## NaInS2 in I-42d
HSEsol+SOC results
electron effective mass: 0.28 m_e

## Sn2ZnMgSe3Te in Cm
r²SCAN results
remark: doubtful
electron effective mass: 0.22 m_e

## AlAsO4 in F-43m
r2SCAN+D3(BJ)-ATM results
electron effective mass: 0.52 m_e

## Ca2Pb2IBr7 in Cm
rVV10 results
electron effective mass: 0.63 m_e

## In2Ca2O5 in I-42m
r2SCAN+D4 results
electron effective mass: 0.33 m_e

## InAl2S3 in C2/m
HSE06+D3(BJ) results
electron effective mass: 0.56 m_e

## Pb2HfTiO6 in Cm
GGA-PBEsol results
electron effective mass: 0.38 m_e

## Zn2MgP2 in P-3m1
HSE results
electron effective mass: 0.22 m_e

## InGaF6 in R-3
GGA-PBEsol results
electron effective mass: 0.50 m_e

## Al3GaP3Sb in Pmm2
OFR2 results
remark: doubtful
electron effective mass: 0.31 m_e

## In3AlAsSb3 in Pmm2
HISS+SOC results
electron effective mass: 0.06 m_e

## Al2MgBa2O6 in R-3m
GGA-PBEsol results
electron effective mass: 0.37 m_e

## MnBa2H7 in Cm
GGA-PBEsol results
remark: doubtful
electron effective mass: 1.23 m_e

## Bi4Se4IBr3 in Cm
rVV10 results
electron effective mass: 0.22 m_e

## GaInCu2S4 in I-42m
r²SCAN results
electron effective mass: 0.13 m_e

## AgIO3 in R3m
GGA-PBEsol results
electron effective mass: 0.54 m_e